Crystal  System  Functional  Remark  Change in standard Gibbs free energy at 25 °C [kJ/mol]
aqueous conversion of [NbO(C4H4O6)(OH)2]⁻ (distorted octahedral, singlet, ligand bound by 1 alcohol OH and 2 carboxyl O, protonated at alcohol O and coordinated alcohol O) to [NbO(C4H3O6)(OH)(H2O)]⁻ (octahedral, singlet, ligand bound by 1 alcohol O and 2 carboxyl O, protonated at alcohol O)  balanced by liquid water; ligand, in any protonation state: L-tartrate  r²SCAN-D4/SMD//B3LYP-D4 with no outer waters  not checked against measurements  7.1
aqueous conversion of [Hg(NH2OH)(H2O)5]²⁺ (octahedral, singlet, ligand bound by 1 amine N, protonated at O on N) to [Hg(NH2OH)(H2O)3]²⁺ (seesaw, singlet, ligand bound by 1 amine N, protonated at O on N)  balanced by liquid water; ligand, in any protonation state: hydroxylamine  ωB97M-V/SMD//B3LYP-D4 with 12 explicit outer waters and a learned potential's vibrations  not checked against measurements; unsure by about 10 kJ/mol  3.0
aqueous conversion of [Zr(C2H4NO2)2(OH)2(H2O)] (capped octahedral, singlet, ligand bound by 2 amine N and 2 carboxyl O) to [Zr(C2H4NO2)(C2H5NO2)(OH)3] (octahedral, singlet, ligand bound by 1 amine N and 2 carboxyl O, protonated at amine N)  balanced by liquid water; ligand, in any protonation state: glycinate  r²SCAN-D4/SMD//B3LYP-D4 with no outer waters  not checked against measurements  -1.8
aqueous conversion of [Bi(H2O)8]³⁺ (square antiprismatic, singlet) to [Bi(H2O)9]³⁺ (tricapped trigonal prismatic, singlet)  mass-balanced with liquid-phase water  r²SCAN-D4/SMD//B3LYP-D4 with no outer waters  not checked against measurements  0.2
aqueous conversion of [Fe(C2H5NO2)(OH)(H2O)4]²⁺ (octahedral, sextet, ligand bound by 1 carboxyl O, protonated at amine N) to [Fe(C2H4NO2)(H2O)4]²⁺ (octahedral, sextet, ligand bound by 1 amine N and 1 carboxyl O)  balanced by liquid water; ligand, in any protonation state: glycinate  PBE0-D3(BJ)/SMD//B3LYP-D4 with no outer waters  not checked against measurements  11.3
aqueous conversion of [Cu(C3H3O4)(H2O)2] (distorted T-shaped, singlet, ligand bound by 1 carboxyl O, protonated at carboxyl O) to [Cu(C3H3O4)(H2O)3] (tetrahedral, singlet, ligand bound by 1 carboxyl O, protonated at carboxyl O)  balanced by liquid water; ligand, in any protonation state: malonate  PBE0-D3(BJ)/SMD//B3LYP-D4 with no outer waters  not checked against measurements  12.5
aqueous conversion of [Cd(C3H4N2)(H2O)5]²⁺ (octahedral, singlet, ligand bound by 1 ring N, protonated at ring N) to [Cd(C3H4N2)(H2O)4]²⁺ (trigonal bipyramidal, singlet, ligand bound by 1 ring N, protonated at ring N)  balanced by liquid water; ligand, in any protonation state: imidazole  PBE0-D3(BJ)/SMD//B3LYP-D4 with no outer waters  not checked against measurements  9.5
aqueous conversion of [RuF(OH)2(H2O)3]⁺ (octahedral, triplet) to [RuOF(H2O)4]⁺ (octahedral, triplet)  mass-balanced with liquid-phase water  PBE0-D3(BJ)/SMD//B3LYP-D4 with no outer waters  not checked against measurements  3.3